DFT results

Q: What does r2SCAN give for TaVN2 (space group P-6m2)?
A: The volume is 9.7 Å³/atom.

Q: What does r2SCAN give for LiPd2GaSe4 (space group P4/nmm)?
A: The volume is 22.4 Å³/atom.

Q: What does r2SCANh give for trigonal Sn8MnCs8I7O48 (space group P312, trigonal)?
A: The volume is 18.2 Å³/atom.

Q: What does r2SCAN give for CsNiCu5AlGe2 (space group P3m1)?
A: The volume is 17.5 Å³/atom.

Q: What does r2SCAN give for CsC9 (space group C2/m)?
A: The volume is 14.3 Å³/atom.

Q: What does HSEsol give for monoclinic SnMg31Te24S8 (space group Cm, monoclinic)?
A: The volume is 30.4 Å³/atom.

Q: What does r2SCAN+rVV10 give for rhombohedral ordered Ba0.5Ca0.5Te (space group R-3m, rhombohedral)?
A: The volume is 37.3 Å³/atom.

Task: estimate the r2SCAN result for orthorhombic MgBa2O3 (space group Immm, orthorhombic).
Answer: volume 17.6 Å³/atom